| formula | space group | case | functional | remark | result |
|---|---|---|---|---|---|
| ordered In₀.₅Ga₀.₅As | - | primary knock-on arsenic atom, zinc blende, CuAu-type order, NN shell 2 Ga + 2 In, N = 144 atoms, 0 K, recoil direction d = [1, -0.03, 0.14] at 47° to the nearest bond, impact parameter 1.8 Å w.r.t. the Ga atom 4.5 Å ahead | r²SCAN molecular dynamics | - | greatest distance of the primary recoil atom from its original site for an initial kinetic energy of 6.91 eV 1.80 angstrom; greatest distance of the primary recoil atom from its original site for an initial kinetic energy of 8.29 eV 2.30 angstrom; greatest distance of the primary recoil atom from its original site for an initial kinetic energy of 9.95 eV 3.05 angstrom; greatest distance of the primary recoil atom from its original site for an initial kinetic energy of 10.9 eV 3.29 angstrom; greatest distance of the primary recoil atom from its original site for an initial kinetic energy of 11.9 eV 4.30 angstrom |
| InGaZnO4 | - | recoiling O atom, layered, Ga/Zn-ordered structure, axes b < a < c, bonded to 1 Ga and 3 In, 182-atom cell at 0 K, kicked along [-1 0.76 0.51], 20° from pointing at a bonded neighbour, on a line that passes 0.8 Å from the In atom 2.1 Å ahead | r²SCAN molecular dynamics | may be off, as a trajectory didn't conserve energy well | greatest distance of the primary recoil atom from its original site for an initial kinetic energy of 29.7 eV 4.51 angstrom |
| aluminium nitride | P6₃mc | primary knock-on aluminum atom, wurtzite phase, primary knock-on atom with 4 N nearest neighbors, 192-atom simulation cell, T = 0 K, initial velocity along [-0.73 1 -0.27 -0.28], 43° from the vector to a nearest neighbor, aimed 1.0 Å wide of the N atom 3.5 Å ahead | r²SCAN molecular dynamics | - | greatest distance of the primary recoil atom from its original site for an initial kinetic energy of 35.7 eV 2.61 angstrom; greatest distance of the primary recoil atom from its original site for an initial kinetic energy of 42.8 eV 2.76 angstrom; greatest distance of the primary recoil atom from its original site for an initial kinetic energy of 51.4 eV 2.91 angstrom; greatest distance of the primary recoil atom from its original site for an initial kinetic energy of 61.6 eV 3.11 angstrom; greatest distance of the primary recoil atom from its original site for an initial kinetic energy of 74 eV 3.87 angstrom; greatest distance of the primary recoil atom from its original site for an initial kinetic energy of 81 eV 3.96 angstrom |
| carborundum | F-43m | primary knock-on carbon atom, PKA coordinated by 4 Si, 184-atom supercell, 0 K, recoil direction [-0.2 -1 -0.57], 29° from the direction to a bonded neighbor, impact parameter 0.9 Å with the Si atom 1.6 Å ahead | r²SCAN molecular dynamics | - | greatest distance of the primary recoil atom from its original site for an initial kinetic energy of 11.9 eV 1.03 angstrom; greatest distance of the primary recoil atom from its original site for an initial kinetic energy of 17.2 eV 1.76 angstrom; greatest distance of the primary recoil atom from its original site for an initial kinetic energy of 20.6 eV 2.70 angstrom; greatest distance of the primary recoil atom from its original site for an initial kinetic energy of 24.8 eV 2.95 angstrom; greatest distance of the primary recoil atom from its original site for an initial kinetic energy of 29.7 eV 3.03 angstrom; greatest distance of the primary recoil atom from its original site for an initial kinetic energy of 32.6 eV 2.77 angstrom |
| tungsten(IV) selenide | - | primary knock-on selenium atom, 2H polytype, 3 W bonds, 150-atom cell, 0 K, lattice relaxed with r2SCAN+rVV10, recoil direction [-1 0.24 0.76 0.03], 38° from a bond, straight path passing 1.0 Å from the Se atom 3.1 Å ahead | r²SCAN molecular dynamics | - | greatest distance of the primary recoil atom from its original site for an initial kinetic energy of 6.91 eV 1.09 angstrom; greatest distance of the primary recoil atom from its original site for an initial kinetic energy of 11.9 eV 1.93 angstrom; greatest distance of the primary recoil atom from its original site for an initial kinetic energy of 14.3 eV 2.48 angstrom; greatest distance of the primary recoil atom from its original site for an initial kinetic energy of 17.2 eV 2.85 angstrom; greatest distance of the primary recoil atom from its original site for an initial kinetic energy of 20.6 eV 3.18 angstrom; greatest distance of the primary recoil atom from its original site for an initial kinetic energy of 24.8 eV 3.61 angstrom |
| AlSb | F-43m | recoiling Sb atom, bonded to 4 Al, 144-atom cell at 0 K, kicked along [-0.2 -1 -0.57], 29° from pointing at a bonded neighbour, on a line that passes 1.3 Å from the Al atom 2.3 Å ahead | r²SCAN molecular dynamics | - | greatest distance of the primary recoil atom from its original site for an initial kinetic energy of 6.91 eV 1.81 angstrom; greatest distance of the primary recoil atom from its original site for an initial kinetic energy of 8.29 eV 2.08 angstrom; greatest distance of the primary recoil atom from its original site for an initial kinetic energy of 9.95 eV 2.38 angstrom; greatest distance of the primary recoil atom from its original site for an initial kinetic energy of 11.9 eV 2.75 angstrom; greatest distance of the primary recoil atom from its original site for an initial kinetic energy of 14.3 eV 3.20 angstrom; greatest distance of the primary recoil atom from its original site for an initial kinetic energy of 15.7 eV 3.39 angstrom |
| BN | - | recoiling N atom, hexagonal BN structure, bonded to 3 B, 192-atom cell at 0 K, at r2SCAN+rVV10's lattice, kicked along [1 -0.55 -0.45 -0.43], 45° from pointing at a bonded neighbour, on a line that passes 0.6 Å from the N atom 5.0 Å ahead | r²SCAN molecular dynamics | - | greatest distance of the primary recoil atom from its original site for an initial kinetic energy of 11.9 eV 1.31 angstrom; greatest distance of the primary recoil atom from its original site for an initial kinetic energy of 14.3 eV 1.51 angstrom; greatest distance of the primary recoil atom from its original site for an initial kinetic energy of 17.2 eV 1.74 angstrom; greatest distance of the primary recoil atom from its original site for an initial kinetic energy of 20.6 eV 2.05 angstrom; greatest distance of the primary recoil atom from its original site for an initial kinetic energy of 22.6 eV 2.35 angstrom; greatest distance of the primary recoil atom from its original site for an initial kinetic energy of 24.8 eV 3.02 angstrom |
| gallium mononitride | P6₃mc | primary knock-on gallium atom, wurtzite, coordinated by 4 N, 192-atom supercell at 0 K, recoil direction about 3° from [11-20] and 33° from the direction to a bonded neighbor, impact parameter 0.2 Å with the Ga atom 3.2 Å ahead | r²SCAN molecular dynamics | the pseudopotentials are a few % off in the closest collision | greatest distance of the primary recoil atom from its original site for an initial kinetic energy of 67.5 eV 2.60 angstrom; greatest distance of the primary recoil atom from its original site for an initial kinetic energy of 74 eV 2.65 angstrom |
| MoS2 | - | recoiling S atom, 2H polytype, bonded to 3 Mo, 150-atom cell at 0 K, at r2SCAN+rVV10's lattice, kicked about 3° off the line of one of its bonds, away from that neighbour, 98° from pointing at a bonded neighbour, 133° from the c axis, on a line that passes 0.2 Å from the S atom 4.8 Å ahead | r²SCAN molecular dynamics | - | greatest distance of the primary recoil atom from its original site for an initial kinetic energy of 6.91 eV 1.91 angstrom; greatest distance of the primary recoil atom from its original site for an initial kinetic energy of 8.29 eV 2.51 angstrom; greatest distance of the primary recoil atom from its original site for an initial kinetic energy of 9.09 eV 4.70 angstrom; greatest distance of the primary recoil atom from its original site for an initial kinetic energy of 9.95 eV 6.04 angstrom |
| tungsten(IV) sulfide | - | primary knock-on sulfur atom, 2H stacking, CN = 3 (W), N = 150 atoms, T = 0 K, lattice from r2SCAN+rVV10, recoil tilted ~3° from [10-10], 65° from the vector to a bonded atom, impact parameter b = 1.4 Å for the W 3.7 Å downrange | r²SCAN molecular dynamics | may be off, as a trajectory didn't conserve energy well | greatest distance of the primary recoil atom from its original site for an initial kinetic energy of 24.8 eV 6.14 angstrom |